SrC2O2N2 (space group C2) by r²SCAN+rVV10 -> magnetic moment 0.00 μB per atom
MgO2H2 (space group Pna21) by r²SCAN+D3 -> magnetic moment 0.00 μB per atom
ZnSO4 (space group P-1) by an optimally tuned hybrid (PBE-based) -> tuned short-range Hartree–Fock exchange fraction 41.6 %, spread of the Wannier function used for tuning 3.19 Å²
POCl3 (space group P21/c) by r²SCAN+D4 -> magnetic moment 0.00 μB per atom
ZnEuH4 (space group I41/a) by DFT (r2SCAN) -> computed E_g (direct) 0.37 eV
LiHoC2N4 (space group C2/c) by r²SCAN+rVV10 (remark: 4f moments left out) -> magnetic moment 0.00 μB per atom
Ga3MnLa (space group I-4m2), transition: Curie by r²SCAN linear response, Monte Carlo -> Curie temperature from linear response 705 K
AlLu2GdC (space group P4/mmm) by DFT (r2SCAN) -> mean atomic volume 22.1 Å^3/atom